DFT results

At the rev-vdW-DF2 level, trigonal InSeBr (space group P3m1, trigonal) shows a median of the optical transition energies of 4.831 eV.

According to HSE06+BSE, monoclinic LiSeAsS (space group Cm, monoclinic) has a median of the optical transition energies of 1.631 eV.

At the MS1 level, trigonal Al$_6$NP$_4$As (space group P3m1, trigonal) (4 GPa) shows a median of the optical transition energies of 5.642 eV.

At the HSE06+BSE level, hexagonal magnesium indium oxide (Mg$_2$In$_2$O$_5$) (space group P6$_3$/mmc, hexagonal) shows a median of the optical transition energies of 7.301 eV.